When an In atom (bonded to 6 O; 3.96 Å from the defect) at an O vacancy holding one H (charge -1; as H on metal; the missing O was bonded to 1 In and 2 Zn; nearest metals Zn at 1.2 Å, In at 1.9 Å, Zn at 2.1 Å, Ga at 3.1 Å and Zn at 3.7 Å) in low-density non-crystalline InGaZnO4 (mass density 5.53 g/cm³) is calculated with r²SCAN (remark: such values missed their lab check, which had only other elements; a learned potential made the glass; metals trap two of the electrons, and in HSE06 such forms are almost never as stable as charge +1; includes a lasting rearrangement of the glass), the ¹¹⁵In C_Q is 111 MHz and the electric-field-gradient (EFG) asymmetry η is 0.33.